DFT results

Within r²SCAN, GaInPd₁₄ [P4/mmm] is found to have a density of states at the Fermi level of 1.03 per eV per atom. Ga₂Ni₆Pr₃ [Im3̄m] was studied in r²SCAN, where its density of states at the Fermi level equals 0.65 per eV per atom.